Computed values

Crystal	Space group	System	Functional	Remark	Magnetic moment per atom [μB/atom]
Cr2Co3Sn2	R3m	-	v2-sregTM	-	0.72
KMnVF6	P312	(0001) in-plane biaxial strain of -3%, no out-of-plane cell relaxation	HLE16	-	0.78
GaFe	Pm-3m	-	r2SCAN	doubtful: it relaxed to a cell whose proportions differ from the given one's by over 8%	1.13
NpSi2 (neptunium disilicide)	C2/c	-	rVV10	-	0.00
ZnCuAl4O8	F-43m	at 4 GPa	r2SCAN	-	0.07
HfMnIrGe	F-43m	on the lattice of TiMnIrGe	LDA (VWN)	-	0.00
Mn2Ag2AsS6	C2/m	FM state	HSE06	-	0.64
NiCo4Ge2	R-3m	ε_biax = +0.75% in the (0001) plane	PBEsol	-	0.28
ordered Hf0.5Ti0.5Br3	P-31m	-	PBEsol	doubtful: the k-mesh, or the interpolation on it, may be too coarse	0.07
ScIrCoGe	F-43m	at 10 GPa	optB88-vdW	-	0.25
Ba2RuFeO6	P4/mmm	P4/mmm order with 67% unlike pairs	r2SCAN	-	0.77
V4CuTe8	F-43m	-	r2SCAN	-	0.53
LiIrF6	R-3m	-	r2SCAN	-	0.25
Ba2LuRuO6	Fm-3m	initial space group: Fm-3m	HSE12	-	0.30
Pt2Co3Ni2Al7	P2/m	-	r2SCAN	-	0.26
LaMn2GeSi	I4mm	(001) in-plane biaxial strain of +1.5%, no out-of-plane cell relaxation	AM05	-	0.72